First-principles data

Calculations on 3C-SiC:V (F-43m, [V] = 1.5×10²¹ cm⁻³, 3.12% of C sites) (non-SOC calculation, ordered array of charge-neutral dopants, undoped r2SCAN cell parameters, dopant point group 3m) with HSE06 on r2SCAN geometries (remark: not checked against measurements; the valence band edge is ill-defined) yield a calculated mean energy of the second-lowest majority-spin impurity band in the gap above the valence band edge of 1.37 eV, a calculated E − E_V at the bottom of the second-lowest majority-spin in-gap impurity band of 1.09 eV, a calculated E_top of the second-lowest majority-spin gap impurity band, referenced to E_V of 1.53 eV, a filled fraction of the second-lowest in-gap impurity band (majority spin) of 100 %, a share on V of the second-lowest majority-spin impurity band in the gap of 62 % and a fraction of the second-lowest majority-spin in-gap impurity band localized on the neighbors of V of 7 %.
With LAK on r2SCAN geometries, we obtain for cadmium-doped 4H-SiC (P6_3mc) containing 3.0×10²¹ cm⁻³ of substitutional Cd_Si (6.25% of that sublattice) (periodic neutral impurity centers of 3m symmetry, hexagonal site with a first shell of 4 C, pristine r2SCAN lattice vectors, non-SOC calculation) (remark: not checked against measurements; another form is close in energy, and other methods may prefer it; the valence band edge is ill-defined) a calculated mean energy of the second-lowest majority-spin impurity band in the gap above the valence band edge of 0.72 eV, a calculated E − E_V at the bottom of the second-lowest majority-spin in-gap impurity band of 0.20 eV, a calculated E_top of the second-lowest majority-spin gap impurity band, referenced to E_V of 1.03 eV, a filled fraction of the second-lowest in-gap impurity band (majority spin) of 33 %, a share on Cd of the second-lowest majority-spin impurity band in the gap of 21 % and a fraction of the second-lowest majority-spin in-gap impurity band localized on the neighbors of Cd of 57 %.
Calculations on HfS2 (P-3m1) with V on 11.1% of the Hf sites (1.7×10²¹ cm⁻³) (bulk layered crystal, periodic array of neutral dopants, at the undoped r2SCAN+rVV10 lattice, no spin-orbit coupling) with TASK on r2SCAN+rVV10 geometries (remark: not checked against measurements) yield a calculated mean energy of the second-lowest majority-spin impurity band in the gap above the valence band edge of 0.61 eV, a calculated E − E_V at the bottom of the second-lowest majority-spin in-gap impurity band of 0.53 eV, a calculated E_top of the second-lowest majority-spin gap impurity band, referenced to E_V of 0.63 eV, a filled fraction of the second-lowest in-gap impurity band (majority spin) of 0.0 %, a share on V of the second-lowest majority-spin impurity band in the gap of 81 % and a fraction of the second-lowest majority-spin in-gap impurity band localized on the neighbors of V of 10 %.